Simulation summary

Crystal, Case, Method, Remark, IR intensity per cell with the field normal to the surface [km/mol]
a-SiO₂ surface at a coverage of 4.1 OH/nm², "band of the bend of OH bonded to Si (the higher in wavenumber of 2 such; one mode per cell) at the reacting site after the step O-H* + SiMe3Cl → O-SiMe3* + HCl, lateral cell size 1.5 nm²", PBEsol, "not checked against measurements; one small patch, and a learned potential made the glass; the product may have lower forms", 13